{"formula": "Mg2SnS4", "sg": "Pnma", "case": "F on S's site, site 8d at 0.17 0.5 0.24, in the growth that favours it most", "xc": "r2SCAN with HSE06 band edges", "remark": "further charges may be stable", "ΔHf (EF = E_VBM + Eg/2) [eV]": 1.68}